Ba$_{2}$FeTaO$_{6}$ (P4/mmm), neutral barium monovacancy, 30-atom cell by GGA-PBE (remark: not the ground state) => mean outward displacement of first-shell atoms from the defect site 0.016 Å, maximum atomic displacement in the host lattice 0.287 Å
Ga$_{3}$Al$_{2}$AsSb$_{4}$ (Imm2), neutral gallium-on-aluminum antisite defect (next to 2 As and 2 Sb), 50-atom cell by r²SCAN => mean outward displacement of first-shell atoms from the defect site -0.002 Å, maximum atomic displacement in the host lattice 0.007 Å
Si$_{5}$C$_{3}$ (P-43m), neutral silicon-on-carbon antisite defect, 32-atom cell by r²SCAN => mean outward displacement of first-shell atoms from the defect site 0.305 Å, maximum atomic displacement in the host lattice 0.315 Å
In2GaSb3 (P3m1), neutral In-on-Sb antisite (next to 4 In), 24-atom cell by r²SCAN => mean outward displacement of first-shell atoms from the defect site -0.006 Å, maximum atomic displacement in the host lattice 0.060 Å
HfTi$_{3}$Si$_{4}$ (Pm), neutral silicon monovacancy (site 3 of 4), 32-atom cell by GGA-PBEsol => mean outward displacement of first-shell atoms from the defect site -0.015 Å, maximum atomic displacement in the host lattice 0.124 Å
In$_{2}$GaAsSb$_{2}$ (Pmn2$_{1}$), neutral indium-on-gallium antisite defect, 24-atom cell by GGA-PBEsol => mean outward displacement of first-shell atoms from the defect site 0.129 Å, maximum atomic displacement in the host lattice 0.135 Å
InGa$_{4}$N$_{5}$ (I-4), neutral nitrogen monovacancy (next to 3 Ga and 1 In), 30-atom cell by r²SCAN => mean outward displacement of first-shell atoms from the defect site -0.039 Å, maximum atomic displacement in the host lattice 0.311 Å
inverse Heusler Mn2RuSi (F-43m), neutral Si vacancy, 32-atom cell by GGA-PBEsol (remark: doubtful) => mean outward displacement of first-shell atoms from the defect site -0.025 Å, maximum atomic displacement in the host lattice 0.041 Å
Mn$_{2}$FeSSe$_{2}$ (P3m1), neutral manganese-on-sulfur antisite defect, 24-atom cell by GGA-PBEsol => mean outward displacement of first-shell atoms from the defect site -0.060 Å, maximum atomic displacement in the host lattice 0.507 Å
WMo2ReS8 (Pmm2), neutral molybdenum vacancy (site 1 of 2), cell size N_atoms = 24 by PBE+D3(BJ) => mean outward displacement of first-shell atoms from the defect site -0.028 Å, maximum atomic displacement in the host lattice 0.067 Å
Co3NiFe8 (Pm-3m), neutral Fe-on-Co antisite, 24-atom cell by GGA-PBEsol => mean outward displacement of first-shell atoms from the defect site 0.001 Å, maximum atomic displacement in the host lattice 0.001 Å
Li$_{2}$LuIn (Fm-3m), neutral indium-on-lithium antisite defect, 32-atom cell by GGA-PBE => mean outward displacement of first-shell atoms from the defect site 0.109 Å, maximum atomic displacement in the host lattice 0.126 Å
HgZn$_{5}$S$_{5}$Te (P3m1), neutral sulfur monovacancy (site 1 of 5), 36-atom cell by GGA-PBE => mean outward displacement of first-shell atoms from the defect site -0.034 Å, maximum atomic displacement in the host lattice 0.772 Å
Zr6CN3 (R3), neutral N vacancy (site 1 of 3), 30-atom cell by GGA-PBE => mean outward displacement of first-shell atoms from the defect site 0.067 Å, maximum atomic displacement in the host lattice 0.085 Å
LiAuO (Cmme), neutral Au vacancy, 24-atom cell by GGA-PBEsol => mean outward displacement of first-shell atoms from the defect site -0.170 Å, maximum atomic displacement in the host lattice 0.856 Å
Cs$_{2}$FeCdC$_{6}$N$_{6}$ (Fm-3m), neutral nitrogen monovacancy, 32-atom cell by GGA-PBE => mean outward displacement of first-shell atoms from the defect site -0.355 Å, maximum atomic displacement in the host lattice 0.893 Å